compound  symmetry  method  remark  electron effective mass [mₑ]
Rb2HgGeSe4  I-4  r2SCAN meta-GGA  -  0.33
BaCdW2O8  I-4m2  r2SCAN+rVV10  -  0.98
BaSrWMoO8  I-4  mBJ  doubtful  6.05
Ga3Al2P4Sb  R3m  r2SCAN meta-GGA  doubtful  0.21
RbScGeBr6  P312  vdW-DF-cx  doubtful  4.44
Sr2GaNbO6  I4/m  DFT-LDA  doubtful  1.42
Ca2MgSe3  Cc  r2SCAN meta-GGA  -  0.29
ScSI  R-3m  rev-vdW-DF2  -  2.04